trigonal Ni2Al3 [P-3m1, no. 164], unsupported nanowire of diameter 0.85 nm with its axis along [2-1-10], made, 17 atoms/cell, cell formula Al10Ni7, 300 K, I ∥ wire axis by RPBE on rescaled r2SCAN geometries (remark: not checked against measurements) => Sharvin conductance 3.66 G₀, ballistic conductance normalised to cross-sectional area 0.478 ×10¹⁵ S/m², ballistic conductance per area normalized to the bulk value 0.830, electrical conductivity normalized to the bulk value for the same constant relaxation time 0.330
tetragonal MoSi2 [I4/mmm, no. 139], unsupported nanowire of diameter 1.65 nm with its axis along [110], made, 72 atoms/cell, cell formula Mo24Si48, 300 K, I ∥ wire axis by r2SCAN (remark: not checked against measurements) => ballistic quantum conductance at ΔEF = +0.2 eV 7.06 G₀
cubic HfN [Fm-3m, no. 225], unsupported nanowire of diameter 1.02 nm with its axis along [100], made, 32 atoms/cell, cell formula Hf16N16, 300 K, I ∥ wire axis by RPBE on rescaled r2SCAN geometries (remark: not checked against measurements) => Sharvin conductance 10.2 G₀, ballistic conductance normalised to cross-sectional area 0.955 ×10¹⁵ S/m², ballistic conductance per area normalized to the bulk value 0.916, electrical conductivity normalized to the bulk value for the same constant relaxation time 0.554
hexagonal Ti [P63/mmc, no. 194], unsupported nanowire of diameter 0.59 nm with its axis along [10-10], made, 8 atoms per unit cell, T = 300 K, transport along the wire axis by PBEsol on rescaled r2SCAN geometries (remark: not checked against measurements; partly reconstructed from the ideal cut) => Sharvin conductance 1.69 G₀, ballistic conductance normalised to cross-sectional area 0.492 ×10¹⁵ S/m², ballistic conductance per area normalized to the bulk value 0.781, electrical conductivity normalized to the bulk value for the same constant relaxation time 0.418, ratio of majority-spin to total ballistic conductance 61 %
Pd2Al3 [P-3m1], free-standing 0.76 nm diameter [2-1-10] nanowire, 12 atoms per repeat, as Al7Pd5, 300 K, current along the wire by r2SCAN (remark: not checked against measurements; partly reconstructed from the ideal cut) => ballistic quantum conductance at ΔEF = -0.2 eV 2.19 G₀, ballistic quantum conductance at ΔEF = -0.1 eV 2.45 G₀, ballistic quantum conductance at ΔEF = +0.1 eV 3.40 G₀, ballistic quantum conductance at ΔEF = +0.2 eV 2.85 G₀
NbSi2 [P6222], free-standing 0.59 nm diameter [2-1-10] nanowire, 9 atoms per repeat, as Nb3Si6, 300 K, current along the wire by PBEsol on rescaled r2SCAN geometries (remark: not checked against measurements; partly reconstructed from the ideal cut; functionals differ widely on its moments) => Sharvin conductance 2.96 G₀, ballistic conductance normalised to cross-sectional area 0.844 ×10¹⁵ S/m², ballistic conductance per area normalized to the bulk value 2.34, electrical conductivity normalized to the bulk value for the same constant relaxation time 2.04
cubic Rh [Fm-3m, no. 225], unsupported nanowire of diameter 0.98 nm with its axis along [100], made, 21 atoms per unit cell, T = 300 K, transport along the wire axis by PBEsol + non-self-consistent spin-orbit coupling on rescaled r2SCAN geometries (remark: not checked against measurements; functionals differ widely on its moments) => ballistic quantum conductance at ΔEF = -0.2 eV 11.0 G₀, ballistic quantum conductance at ΔEF = +0.2 eV 9.72 G₀
orthorhombic TiSi2 [Fddd, no. 70], unsupported nanowire of diameter 1.57 nm with its axis along [100], made, a shortest and c longest, Ti22Si44 per period, 66 atoms in total, 300 K, current parallel to the wire by r2SCAN (remark: not checked against measurements; partly reconstructed from the ideal cut) => Sharvin conductance 10.6 G₀, ballistic conductance normalised to cross-sectional area 0.424 ×10¹⁵ S/m², ballistic conductance per area normalized to the bulk value 0.633, electrical conductivity normalized to the bulk value for the same constant relaxation time 0.307
trigonal Pt2Al3 [P-3m1, no. 164], unsupported nanowire of diameter 0.49 nm with its axis along [2-1-10], made, 5 atoms/cell, cell formula Al3Pt2, 300 K, I ∥ wire axis by PBEsol on rescaled r2SCAN geometries (remark: not checked against measurements; partly reconstructed from the ideal cut) => ballistic quantum conductance at ΔEF = -0.2 eV 2.93 G₀, ballistic quantum conductance at ΔEF = -0.1 eV 2.99 G₀, ballistic quantum conductance at ΔEF = +0.1 eV 3.00 G₀, ballistic quantum conductance at ΔEF = +0.2 eV 2.96 G₀
orthorhombic NiSi [Pnma, no. 62], unsupported nanowire of diameter 1.51 nm with its axis along [001], made, 84 atoms/cell, cell formula Ni42Si42, 300 K, I ∥ wire axis by r2SCAN (remark: not checked against measurements; partly reconstructed from the ideal cut) => Sharvin conductance 4.80 G₀, ballistic conductance normalised to cross-sectional area 0.207 ×10¹⁵ S/m², ballistic conductance per area normalized to the bulk value 0.412, electrical conductivity normalized to the bulk value for the same constant relaxation time 0.102
Cu2Al3 [P-3m1], free-standing 0.86 nm diameter [0001] nanowire, 20 atoms per repeat, as Al12Cu8, 300 K, current along the wire by r2SCAN (remark: not checked against measurements) => ballistic quantum conductance at ΔEF = -0.2 eV 4.41 G₀, ballistic quantum conductance at ΔEF = -0.1 eV 4.28 G₀, ballistic quantum conductance at ΔEF = +0.1 eV 2.10 G₀, ballistic quantum conductance at ΔEF = +0.2 eV 2.35 G₀
cubic TaC [Fm-3m, no. 225], unsupported nanowire of diameter 0.62 nm with its axis along [100], made, 12 atoms/cell, cell formula Ta6C6, 300 K, I ∥ wire axis by PBEsol + non-self-consistent spin-orbit coupling on rescaled r2SCAN geometries (remark: not checked against measurements) => Sharvin conductance 3.91 G₀, ballistic conductance normalised to cross-sectional area 1.02 ×10¹⁵ S/m², ballistic conductance per area normalized to the bulk value 1.08, electrical conductivity normalized to the bulk value for the same constant relaxation time 0.633
tetragonal Ta2Si [I4/mcm, no. 140], unsupported nanowire of diameter 0.45 nm with its axis along [100], made, 6 atoms/cell, cell formula Ta4Si2, 300 K, I ∥ wire axis by PBEsol on rescaled r2SCAN geometries (remark: not checked against measurements) => ballistic quantum conductance at ΔEF = -0.2 eV 1.99 G₀, ballistic quantum conductance at ΔEF = -0.1 eV 2.00 G₀, ballistic quantum conductance at ΔEF = +0.1 eV 1.87 G₀, ballistic quantum conductance at ΔEF = +0.2 eV 2.18 G₀
W2N [I41/amd], free-standing 0.46 nm diameter [100] nanowire, 6 atoms per repeat, as W4N2, 300 K, current along the wire by RPBE on rescaled r2SCAN geometries (remark: not checked against measurements; very sensitive to the Fermi level; run without spin, though it may be magnetic) => Sharvin conductance 1.60 G₀, ballistic conductance normalised to cross-sectional area 0.723 ×10¹⁵ S/m², ballistic conductance per area normalized to the bulk value 0.819, electrical conductivity normalized to the bulk value for the same constant relaxation time 1.04
TiAl [P4/mmm], free-standing 1.71 nm diameter [110] nanowire, indices of the four-atom cell, 40 atoms per repeat, as Al20Ti20, 300 K, current along the wire by RPBE on rescaled r2SCAN geometries (remark: not checked against measurements) => ballistic quantum conductance at ΔEF = -0.2 eV 14.8 G₀, ballistic quantum conductance at ΔEF = -0.1 eV 15.0 G₀, ballistic quantum conductance at ΔEF = +0.1 eV 15.1 G₀, ballistic quantum conductance at ΔEF = +0.2 eV 14.3 G₀
cubic CoSi [P213, no. 198], unsupported nanowire of diameter 0.78 nm with its axis along [100], made, 20 atoms/cell, cell formula Co10Si10, 300 K, I ∥ wire axis by RPBE on rescaled r2SCAN geometries (remark: not checked against measurements; functionals differ widely on its moments) => ballistic quantum conductance at ΔEF = -0.1 eV 1.49 G₀, ballistic quantum conductance at ΔEF = +0.2 eV 2.73 G₀